Calculated properties

With r2SCAN+U+rVV10, we obtain for Br4InV (C2/m) a transport spin polarization of -34 %. Calculations on Ba2NiCuAs2 (P-6m2) with r2SCAN meta-GGA yield a transport spin polarization of -2 %. Calculations on Ba2Cr7Ga2O22Sn2Zn2 (P-3m1) with r2SCAN+U yield a transport spin polarization of 100 %. Calculations on Cs2Ce3S6 (C2/m) with r2SCAN+rVV10 yield a transport spin polarization of 100 %. With r2SCAN+U, we obtain for NO5Pu3 (C2/c) a transport spin polarization of 100 %. Calculations on BeCeCsSe4 (P21/m) with r2SCAN+rVV10 yield a transport spin polarization of -46 %. With r2SCAN+rVV10, we obtain for Cl5Cu2Fr2 (Imma) a transport spin polarization of -5 %. Calculations on Br12KMn5 (C2/m) with r2SCAN+U+rVV10 yield a transport spin polarization of 100 %.